DFT results

RPBE on rescaled r²SCAN geometries predicts that (0001) cleavage with Co replacing Ru atoms at the fracture plane in Ru [P63/mmc, hexagonal] (Γ_Co = 7.9 nm⁻² (1 per 2 primitive 2D cells), cell charge q = 0, cleaved between atomic planes spaced by 2.13 Å) (remark: the same calculation in r2SCAN missed its lab check) has a relaxed ΔW_sep per Co atom (bulk-to-surface E_seg, negative if embrittling) of -0.24 eV and a relative change in relaxed cleavage energy compared with the pristine crystal of -6.2 %.